pristine TiN(100), MoCl5 adsorbed on a full inhibitor layer of 1-hexyne (bound by BuCCH → C6H9* + ½ H2; 5.6 per nm²), supercell area of 1.78 nm²; rev-vdW-DF2//r2SCAN+rVV10 (remark: not checked against measurements; it binds more strongly between the inhibitors; the adsorbed precursor is ionized, so this holds only at about one per cell); adsorption energy of the intact molecule, negative when bound -0.96 eV
clean (110) facet of W, MoCl5 adsorbed on a full inhibitor layer of 1-hexyne (bound by BuCCH → C6H9* + ½ H2; 5.4 per nm²), less one molecule per cell,, supercell area of 1.48 nm²; r2SCAN+rVV10 (remark: not checked against measurements; the adsorbed precursor is ionized, so this holds only at about one per cell); adsorption energy of the intact molecule, negative when bound -1.33 eV
amorphous SiO2 with 4.1 OH/nm², tricarbonyl(trimethylenemethane)ruthenium adsorbed on a full inhibitor layer of methanesulfonic acid (bound by MeSO3H + OH* → CH3SO3* + H2O; 3.4 per nm²), less one molecule per cell,, supercell area of 1.45 nm²; optB88-vdW//r2SCAN+rVV10 (remark: not checked against measurements; one patch of a glass that a learned potential made; the slab has a lower form); adsorption energy of the intact molecule, negative when bound -1.06 eV
amorphous WO3 with an OH density of 4.1 nm⁻², as a model of native W oxide, MoO2Cl2 adsorbed, supercell area of 1.46 nm²; HSE06-D3(BJ)//r2SCAN+rVV10 (remark: not checked against measurements; one patch of a glass that a learned potential made); adsorption energy of the intact molecule, negative when bound -0.87 eV
amorphous HfO2 with 6.7 OH/nm², HfCl4 adsorbed on a full inhibitor layer of acetylacetone (enol) (bound by Hacac + OH* → C5H7O2* + H2O; 3.3 per nm²), supercell area of 1.19 nm²; ωB97M-V//r2SCAN+rVV10 (remark: not checked against measurements; one patch of a glass that a learned potential made; the adsorbed precursor has a lower state, perhaps behind a barrier); adsorption energy of the intact molecule, negative when bound -0.75 eV
β-Si3N4(0001) slab with surface densities of 6.0 nm⁻² for Cl and 6.0 nm⁻² for NH, aniline adsorbed, supercell area of 1.50 nm²; ωB97M-V//r2SCAN+rVV10 (remark: not checked against measurements); adsorption energy of the intact molecule, negative when bound -0.46 eV
bare C54-TiSi2(001), tetrakis(dimethylamido)hafnium adsorbed on a full inhibitor layer of butylphosphonic acid (bound by BuPO3H2 → PC4H10O3* + H*; 3.8 per nm²), 1.57 nm² cell; r2SCAN+rVV10 (remark: not checked against measurements; the slab has a lower form); adsorption energy of the intact molecule, negative when bound -0.85 eV
clean (111) facet of Ir, butanethiol adsorbed, supercell area of 1.02 nm²; r2SCAN+rVV10; adsorption energy of the intact molecule, negative when bound -1.95 eV